Computed values

RbKOsO₂F₄ (Cm), at p = 12 GPa / DFT-LDA / calculated band-gap energy: 1.16 eV
V₆WMn intermetallic (Cmmm) / OFR2 / calculated band-gap energy: 0.00 eV
HfSnSe₂Te₂ (C2/m) / MS0 / calculated band-gap energy: 0.00 eV
Ti₅Fe₄Ir intermetallic (P4/mmm) / r²SCAN (remark: doubtful) / calculated band-gap energy: 0.00 eV
strontium scandium sulfide (SrScS₂) (Imma), atomic ordering with C2/m symmetry / HISS / calculated band-gap energy: 0.00 eV
La4AsSe7 (P-4m2), on the lattice of La4AsTe7 / r²SCAN / calculated band-gap energy: 0.00 eV
VP4 (C2/c) / HSE / calculated band-gap energy: 0.00 eV
ordered GaTeCl₀.₅Br₀.₅ (Cm), cell parameters taken from Al₂Te₂ClBr / HSE06+D3 / calculated band-gap energy: 2.05 eV
chromium molybdenum carbide (CrMo₂C₂) (R-3m), cell parameters taken from VMo₂C₂ / HSE / calculated band-gap energy: 0.00 eV
rubidium calcium hydride (Rb₂CaH₄) (I4/mmm) / r²SCAN / calculated band-gap energy: 3.78 eV
In3Bi3Se7S (R3m) / HSE / calculated band-gap energy: 0.00 eV
C₁₀H₁₀Fe (P2₁/c), at p = 1 GPa / DFT-LDA / calculated band-gap energy: 2.55 eV
lanthanum manganese titanium silicide (LaMnTiSi₂) (I-4m2) / r²SCAN (remark: doubtful) / calculated band-gap energy: 0.00 eV
ordered AgAsSe₀.₅S₂.₅ (Cm), at p = 3 GPa / HSE / calculated band-gap energy: 0.00 eV
tungsten titanium molybdenum selenide (W₂TiMoSe₈) (Pmm2) / rev-vdW-DF2 / calculated band-gap energy: 0.00 eV
hexagonal trinickel nitride / optB88-vdW / calculated band-gap energy: 0.00 eV